compound & symmetry & case & theory & remark & result \\
\hline
beta-silicon nitride & P63/m & substitutional Hf impurity at the Si site (Hf_Si), spin magnetic moments of 0 and 1 μB in charge states 0 and -1, respectively & HSE06 & - & transition level above valence band (0/-1) 4.72 eV; transition level below conduction band (0/-1) 1.04 eV \\
gas-phase dissociative ionization e⁻ + SnMe3(NHMe) → SnMe3⁺ + NHMe + 2 e⁻ & - & - & ωB97M-V//ωB97X-D3(BJ) & not checked against measurements & thermochemical threshold energy at 0 K 9.27 eV \\
gaseous AgCl(C2H4) & - & name: chloro(ethylene)silver & ωB97X-D3(BJ) & - & zero-point energy 1.493 eV; lowest harmonic wavenumber 71 cm-1; highest harmonic wavenumber 3267 cm-1 \\
indium gallium zinc oxide & R3m & substitutional vanadium impurity at the Zn site & HSE06 & - & distance from the V atom to its nearest neighbour, O (charge +3) 1.72 Å; displacement of the V atom from the lattice site (charge +3) 0.04 Å; distance from the V atom to its nearest neighbour, O (charge +2) 1.77 Å; displacement of the V atom from the lattice site (charge +2) 0.12 Å; distance from the V atom to its nearest neighbour, O (charge +1) 1.91 Å; displacement of the V atom from the lattice site (charge +1) 0.14 Å \\
amorphous SiO2 with 4.1 OH per nm² & - & etch step (*O)3SiF + HF(g) + H2O(g) → (*O)2SiF2 + *OH + H2O(g) (HF breaking the Si-O back bond, with H2O as the proton's relay), at a site where one Si atom starts bonded to F at 1.59, O at 1.60, O at 1.62, O at 1.63 Å, 1.45 nm² cell & HSE06-D3(BJ)//r2SCAN+rVV10 & not checked against measurements; a better way to the gas may need less; one patch of a glass that a learned potential made; one site of one small amorphous model; the reference surface relaxed to a lower form; the surface is metastable, as it has a lower form & desorption energy of the gaseous product 0.58 eV \\
the aqueous cleavage of the Si-O bond of Si(OSiH3)2F-OSiH3 (a cluster model of SiO2) by OH⁻ with N(CH3)4⁺ & - & 3 further explicit waters, etchant at 1 mol/L, its parts already together, associative path & PBE0-D3(BJ)/SMD//B3LYP-D4 & this method missed its lab check & Gibbs energy barrier at 25 °C (largest rise from the reactants or any minimum reached first) 43.1 kJ/mol; log10 of the Eyring rate per bond in s⁻¹ (25 °C, 1 mol/L of preassociated etchant) 5.2 \\
gas-phase dissociative ionization e⁻ + IrCp → Ir + Cp⁺ + 2 e⁻ & - & - & CCSD(T)//ωB97X-D3(BJ) & not checked against measurements; includes a large, rough spin-orbit shift & thermochemical threshold energy at 0 K 11.42 eV \\
bare TiN(100) & - & N atom (bonded to H and 2 C, and to Ti of the surface) of intact adsorbed HNMe2, coverage 0.86 per nm² & r2SCAN on r2SCAN+rVV10 geometries & - & Bader charge of N (ground state) -1.19 e \\